Crystal & Symmetry & Case & Functional & Remark & Maximum zone-center phonon frequency (no LO-TO splitting) [cm^-1] \\
\hline
Ca3CoC4 & C2/m, monoclinic & - & HSE & without LO-TO splitting & 1679 \\
TaMo5 & Cmmm & +2% biaxial strain in the (001) plane & PET-OMAD-S (machine-learned potential) & without LO-TO splitting & 248 \\